Calculated properties

Crystal	Space group	Case	Method	Mean distance from Nb to its 12 nearest neighbours [Å]	Mean distance from Zr to its 12 nearest neighbours [Å]
monoclinic Ge1 Nb1 Si3 Ta2 Zr1	Pm, No. 6	1/1 superlattice	PBEsol	2.906	2.932